Simulation summary

r2SCAN+rVV10 run on Hg₂Sn (01-14) surface in P-3m1, trigonal finished: electron work function = 4.26 eV
DFT (r2SCAN) run on Sc₃ZnAl₇Ge (010) surface in Cmcm, orthorhombic finished: electron work function = 3.22 eV
r2SCAN+rVV10 run on Cs₆AuCd (010) surface in Amm2, orthorhombic finished: electron work function = 2.06 eV
r2SCAN+rVV10 run on AcTe₃ (010) surface in Cmcm, orthorhombic finished: electron work function = 5.36 eV
DFT (r2SCAN) run on Ti₄N₅ (001) surface in I4/m, tetragonal finished: electron work function = 3.85 eV
DFT (r2SCAN) run on BaIr₂Si₂ (001) surface in P2₁/c, monoclinic finished: electron work function = 2.73 eV
r2SCAN+D4 run on Hg₉Sc₂Ge₄F₂₄ (001) surface in P-1, triclinic finished: electron work function = 4.96 eV
DFT (r2SCAN) run on YSiF (101) surface in P4/nmm, tetragonal finished: electron work function = 3.06 eV
DFT (r2SCAN) run on Sc2AsTe in R-3m, (10-14) surface finished: electron work function = 3.64 eV
r2SCAN+rVV10 run on SbBr₄ (211) surface in Fd-3m, cubic finished: electron work function = 6.18 eV
DFT (r2SCAN) run on MnCoSn (010) surface in Cmcm, orthorhombic finished: electron work function = 3.86 eV
DFT (r2SCAN) run on CoNiSi4 in I41/amd, (112) surface, no spin finished: electron work function = 5.04 eV
DFT-PBEsol run on AuGa (110) surface in Pnma, orthorhombic finished: electron work function = 4.47 eV
DFT (r2SCAN) run on Ti₂NbC₂N (001) surface in Immm, orthorhombic finished: electron work function = 3.34 eV
DFT (r2SCAN) run on Ta₂Ru₄ZnSn (0001) surface in R-3m, rhombohedral finished: electron work function = 4.35 eV
r2SCAN+rVV10 run on TiNb₅ (10-12) surface in P-3m1, trigonal finished: electron work function = 4.64 eV
DFT (r2SCAN) run on Ga₃B₁₉N₁₆ (0001) surface in P-3m1, trigonal finished: electron work function = 4.24 eV
r2SCAN+rVV10 run on YGe3 in Cmcm, (041) surface finished: electron work function = 4.34 eV
DFT (r2SCAN) run on Sc₄TiTaMo₄C₁₀ (10-16) surface in P-3m1, trigonal finished: electron work function = 4.30 eV
r2SCAN+rVV10 run on Hf4GeN3 in P63/mmc, (10-12) surface finished: electron work function = 3.42 eV
DFT (r2SCAN) run on Mo₃Bi₂ (001) surface in I4/mmm, tetragonal finished: electron work function = 3.77 eV
r2SCAN+rVV10 run on InSnBi (10-10) surface in P6₃/mmc, hexagonal finished: electron work function = 4.04 eV
DFT (r2SCAN) run on Li2Ge3B12 in P42/mmc, (111) surface finished: electron work function = 3.91 eV
DFT (r2SCAN) run on stannite Cu₂HgSnTe₄ (102) surface finished: electron work function = 5.11 eV